a shorted capacitor of wurtzite Al0.67Sc0.33N (0001) between Mo(110) electrodes, 8 cation planes thick, ordered alloy with zigzag chains of the rarer cation, bcc Mo strained to fit the film, abrupt single-domain model, with Al in place of all the outermost cations at its top interface, polarized away from the top interface | LDA on r2SCAN+rVV10 geometries (remark: not checked against measurements) | change in the top electron barrier on going from the stoichiometric to the off-stoichiometric interface -0.10 eV
wurtzite AlN(0001) capacitor with short-circuited Pt(111) electrodes, 8 cation planes thick, fcc Pt strained to fit the film, abrupt single-domain model, with 1 N removed and 1 O added for each outermost cation at its top interface, polarized away from the top interface | RPBE on r2SCAN+rVV10 geometries (remark: not checked against measurements; an electrode reconstructed; an electrode reconstructed in the reference capacitor) | change in the top electron barrier on going from the stoichiometric to the off-stoichiometric interface -0.63 eV
orthorhombic (Pca2_1) Hf0.5Zr0.5O2(001) ferroelectric capacitor with Mo(110) electrodes at zero bias, 8 cation planes thick, ordered alloy, bcc Mo strained to fit the film, abrupt single-domain model, polarization counted from cubic fluorite, with Zn in place of all the outermost cations and 1 O removed for each outermost cation at its top interface, polarized away from the top interface | RPBE on r2SCAN+rVV10 geometries (remark: not checked against measurements) | change in the top electron barrier on going from the stoichiometric to the off-stoichiometric interface 0.78 eV
a shorted capacitor of wurtzite Al0.67Sc0.33N (0001) between Pt(111) electrodes, 8 cation planes thick, ordered alloy with zigzag chains of the rarer cation, fcc Pt strained to fit the film, single domain, with 1/3 O added for each outermost cation at its top interface, polarized toward the top interface | RPBE on r2SCAN+rVV10 geometries (remark: not checked against measurements; an interface reacted) | change in the top electron barrier on going from the stoichiometric to the off-stoichiometric interface -1.18 eV